We ran GGA-PBE on a (11-20)-oriented Mg2SSe surface (space group P3m1) (8.3-Å-thick slab) and found that its calculated smallest direct gap is 3.098 eV.
When a N_{O} center (site 4 of 4) in ZnSiO3 (space group Imm2) (doped with 5.56% nitrogen) is calculated with DFT-LDA, the calculated widest gap near the Fermi level is 1.867 eV and the calculated gap between filled and empty levels is 0.428 eV.
When AgCoO2 (space group R-3m) is calculated with GGA-PBEsol (remark: doubtful), the calculated widest gap near the Fermi level is 0.245 eV and the calculated gap between filled and empty levels is 0.245 eV.
We ran GGA-PBEsol on rutile HfO2 (space group P4_2/mnm) and found that its calculated smallest direct gap is 3.729 eV. In the lab, HfO2 (phase not stated) shows a smallest direct gap of 5.9 eV.